First-principles data

| crystal | symmetry | case | method | atomic volume [Å^3/atom] |
|---|---|---|---|---|
| AlGaIn2P4 | No. 82 | +2% equibiaxial strain in (100) | PBEsol | 23 |